First-principles data

Ni4SiGe3 (Pm) by LDA → density of states within about 0.4 eV of the Fermi level 0.323 states/eV per atom
MoS₂, 2D slab, two layers, parallel, S over Mo by PBE+D3(BJ) → lattice constant a 3.152 Å, mean distance to the nearest neighbour 2.401 Å, height between the outermost atoms 9.158 Å, spacing of the two layers' centres 6.024 Å